Calculated properties

ωB97X-D3(BJ) gives the transition state of the gas-phase protolysis MoI4 + (CH3)3CNH2 → Mo((CH3)3CNH)I3 + HI (triplet path) a H-I distance (forming bond) of 1.84 Å and a H-I Mayer bond order (forming bond) of 0.72.

ωB97X-D3(BJ) predicts that the gas-phase TS for protolytic formation of SiH2(OCH3)2 from SiH2IOCH3 and CH3OH with release of HI (singlet path) has a H-I distance (forming bond) of 2.36 Å and a H-I Mayer bond order (forming bond) of 0.15.

ωB97X-D3(BJ) gives the gas-phase TS for protolytic formation of Ti(CH3CH2O)I3 from TiI4 and CH3CH2OH with release of HI (singlet path) a H-I distance (forming bond) of 1.77 Å and a H-I Mayer bond order (forming bond) of 0.67.

ωB97X-D3(BJ) predicts that the gas-phase TS for protolytic formation of Ta(OH)3I2 from Ta(OH)2I3 and H2O with release of HI (singlet path, step 1 of 2) has a H-I distance (bond that the reaction forms) of 2.29 Å and a H-I Mayer bond order (bond that the reaction forms) of 0.24.